Calculated properties

r2SCAN run on Mn23Tm6 (space group Fm-3m) finished: mean Bader basin volume (Tm) = 18.9 Å³, mean Bader basin volume (Mn) = 16.8 Å³
r2SCAN run on Co2CuSe4 (space group C2/m) finished: mean Bader basin volume (Cu) = 11.4 Å³, mean Bader basin volume (Co) = 10.3 Å³, mean Bader basin volume (Se) = 22.0 Å³
r2SCAN run on La2AgAu4Ga3 (space group P-4m2) finished: mean Bader basin volume (La) = 22.8 Å³, mean Bader basin volume (Ag) = 19.3 Å³, mean Bader basin volume (Au) = 25.1 Å³, mean Bader basin volume (Ga) = 16.0 Å³
r2SCAN run on RbAlSe2O7 (space group R-3m) finished: mean Bader basin volume (Rb) = 26.7 Å³, mean Bader basin volume (Al) = 3.3 Å³, mean Bader basin volume (Se) = 11.1 Å³, mean Bader basin volume (O) = 15.9 Å³
r2SCAN run on Zn2RuY3 (space group Cmmm) finished: mean Bader basin volume (Y) = 16.4 Å³, mean Bader basin volume (Ru) = 29.2 Å³, mean Bader basin volume (Zn) = 25.6 Å³
r2SCAN run on Mo3Cs2O10 (space group C2/c) finished: mean Bader basin volume (Cs) = 36.6 Å³, mean Bader basin volume (Mo) = 10.0 Å³, mean Bader basin volume (O) = 18.0 Å³
r2SCAN run on VNiP (space group P-62m) finished: mean Bader basin volume (V) = 9.5 Å³, mean Bader basin volume (Ni) = 10.7 Å³, mean Bader basin volume (P) = 15.0 Å³
r2SCAN run on Al3V2Ti3 (space group Immm) finished: mean Bader basin volume (Ti) = 12.8 Å³, mean Bader basin volume (V) = 14.8 Å³, mean Bader basin volume (Al) = 18.9 Å³
r2SCAN run on Al3Ni2Ce (space group P6/mmm) finished: mean Bader basin volume (Ce) = 20.2 Å³, mean Bader basin volume (Ni) = 20.4 Å³, mean Bader basin volume (Al) = 11.9 Å³
r2SCAN+rVV10 run on C9H10CuN6O (space group P-1) finished: mean Bader basin volume (Cu) = 10.6 Å³, mean Bader basin volume (C) = 9.4 Å³, mean Bader basin volume (O) = 15.8 Å³, mean Bader basin volume (N) = 13.5 Å³, mean Bader basin volume (H) = 6.3 Å³
r2SCAN run on TlMgGd2 (space group Fm-3m) finished: mean Bader basin volume (Gd) = 24.1 Å³, mean Bader basin volume (Mg) = 21.9 Å³, mean Bader basin volume (Tl) = 39.9 Å³
r2SCAN+rVV10 run on C12H9ClN2O4 (space group P-1) finished: mean Bader basin volume (C) = 10.2 Å³, mean Bader basin volume (H) = 5.7 Å³, mean Bader basin volume (O) = 16.7 Å³, mean Bader basin volume (N) = 14.5 Å³, mean Bader basin volume (Cl) = 5.4 Å³
r2SCAN+rVV10 run on C7H2ClF3O2 (space group P21/c) finished: mean Bader basin volume (C) = 8.3 Å³, mean Bader basin volume (H) = 3.5 Å³, mean Bader basin volume (O) = 15.6 Å³, mean Bader basin volume (Cl) = 29.2 Å³, mean Bader basin volume (F) = 14.9 Å³
r2SCAN run on La12GaSi5 (space group Immm) finished: mean Bader basin volume (La) = 29.3 Å³, mean Bader basin volume (Ga) = 40.6 Å³, mean Bader basin volume (Si) = 29.9 Å³
r2SCAN run on IrY3Se2 (space group Fddd) finished: mean Bader basin volume (Y) = 15.6 Å³, mean Bader basin volume (Ir) = 34.7 Å³, mean Bader basin volume (Se) = 32.6 Å³
r2SCAN+U run on FeAgK2F6 (space group Fm-3m) finished: mean Bader basin volume (K) = 20.5 Å³, mean Bader basin volume (Ag) = 17.9 Å³, mean Bader basin volume (Fe) = 7.1 Å³, mean Bader basin volume (F) = 15.3 Å³
r2SCAN run on In6Pd6La (space group Immm) finished: mean Bader basin volume (La) = 22.2 Å³, mean Bader basin volume (Pd) = 18.9 Å³, mean Bader basin volume (In) = 19.4 Å³
r2SCAN run on α-TiY2O5 finished: mean Bader basin volume (Y) = 12.4 Å³, mean Bader basin volume (Ti) = 7.6 Å³, mean Bader basin volume (O) = 14.9 Å³
r2SCAN run on NiPtP (space group P21/m) finished: mean Bader basin volume (Ni) = 10.4 Å³, mean Bader basin volume (Pt) = 17.5 Å³, mean Bader basin volume (P) = 12.7 Å³
r2SCAN+rVV10 run on Cs2Li2GeCl6 (space group C2/m) finished: mean Bader basin volume (Cs) = 38.9 Å³, mean Bader basin volume (Li) = 3.9 Å³, mean Bader basin volume (Ge) = 16.2 Å³, mean Bader basin volume (Cl) = 35.4 Å³
r2SCAN run on Au4Sr2Ge3As (space group P-4m2) finished: mean Bader basin volume (Sr) = 18.9 Å³, mean Bader basin volume (Au) = 25.1 Å³, mean Bader basin volume (Ge) = 19.1 Å³, mean Bader basin volume (As) = 21.5 Å³
r2SCAN run on AuRaO2 (space group C2/m) finished: mean Bader basin volume (Ra) = 26.8 Å³, mean Bader basin volume (Au) = 23.2 Å³, mean Bader basin volume (O) = 13.5 Å³
r2SCAN run on Sc2ZrTiN4 (space group P2/m) finished: mean Bader basin volume (Sc) = 8.7 Å³, mean Bader basin volume (Zr) = 10.7 Å³, mean Bader basin volume (Ti) = 8.3 Å³, mean Bader basin volume (N) = 13.0 Å³
r2SCAN run on Ca2LiGe3 (space group Pnnm) finished: mean Bader basin volume (Li) = 3.9 Å³, mean Bader basin volume (Ca) = 14.9 Å³, mean Bader basin volume (Ge) = 33.4 Å³
r2SCAN run on CDO-type zeolite SiO2 (space group Cmcm) finished: mean Bader basin volume (Si) = 2.7 Å³, mean Bader basin volume (O) = 18.6 Å³
r2SCAN run on Y2Pd3Zn5 (space group C2/c) finished: mean Bader basin volume (Y) = 16.0 Å³, mean Bader basin volume (Pd) = 21.3 Å³, mean Bader basin volume (Zn) = 16.2 Å³
r2SCAN run on ZrPbO3 (space group Cm) finished: mean Bader basin volume (Pb) = 21.4 Å³, mean Bader basin volume (Zr) = 10.1 Å³, mean Bader basin volume (O) = 13.8 Å³
r2SCAN run on RuCr5V6 (space group Immm) finished: mean Bader basin volume (V) = 11.1 Å³, mean Bader basin volume (Cr) = 13.6 Å³, mean Bader basin volume (Ru) = 19.5 Å³
r2SCAN+U run on PuCeK2O4 (space group P2/m) finished: mean Bader basin volume (K) = 19.5 Å³, mean Bader basin volume (Ce) = 18.5 Å³, mean Bader basin volume (Pu) = 19.1 Å³, mean Bader basin volume (O) = 16.3 Å³
r2SCAN+rVV10 run on Cs2KSb (space group P63/mmc) finished: mean Bader basin volume (Cs) = 45.1 Å³, mean Bader basin volume (K) = 27.3 Å³, mean Bader basin volume (Sb) = 73.7 Å³
r2SCAN run on AuSc2C (space group P63/mmc) finished: mean Bader basin volume (Sc) = 10.3 Å³, mean Bader basin volume (Au) = 28.3 Å³, mean Bader basin volume (C) = 18.0 Å³
r2SCAN run on Na2GeP2 (space group Ibam) finished: mean Bader basin volume (Na) = 10.6 Å³, mean Bader basin volume (Ge) = 16.7 Å³, mean Bader basin volume (P) = 38.8 Å³